When Sc₂Rh₃Zn₂ [C2/m, monoclinic] is calculated with r2SCAN meta-GGA, the position of the reflectivity dip is 390 nm and the reflectivity at the bottom of the spectral dip is 39 %.

We ran r²SCAN + SOC on Cd₂GeO₄ [Fddd, orthorhombic] and found that its spin splitting of the valence band is 0.00 meV, its valence-band spin-splitting constant is 0.00 eV Å, its spin-splitting energy ΔE (CB) is 0.00 meV and its conduction-band spin-splitting coefficient α is 0.00 eV Å.

When Zr₄CoAu [P4/mmm, tetragonal] is calculated with r2SCAN meta-GGA, the Co-projected spin moment magnitude from a calculation with spin-orbit coupling is 1.54 Bohr magnetons.

When RhPt₂ [I4/mmm, tetragonal] is calculated with r2SCAN meta-GGA, the NN Rh–Pt separation is 2.74 Å.

When AgRe₂O₂F₆ [C2/m, monoclinic] is calculated with r2SCAN meta-GGA, the N(EF) with SOC is 0.26 per eV per atom.

When Au₂GaGe [R3m, rhombohedral] is calculated with r2SCAN meta-GGA, the electric field gradient Vzz at Ga is 0.46 ×10²¹ V/m², the EFG asymmetry parameter η at the Ga site is 0.00, the Ga quadrupolar coupling constant CQ (absolute value) is 1.88 MHz, the highest Ga NQR frequency is 0.941 MHz, the electric field gradient Vzz at Ge is -1.77 ×10²¹ V/m² and the EFG asymmetry parameter η at the Ge site is 0.00.

We ran HSE06 hybrid DFT on Lu3BC3 [Cmcm] and found that its computed Eg is 0.0 eV.

We ran r2SCAN meta-GGA on MgInGaS4 [Imma] and found that its rate of change of the band gap with pressure is 68.2 meV/GPa, its computed derivative of the band gap with respect to ln V is -5.48 eV, its computed hydrostatic deformation potential of the lowest direct gap (dE/d ln V) is -5.47 eV and its B is 80.4 GPa.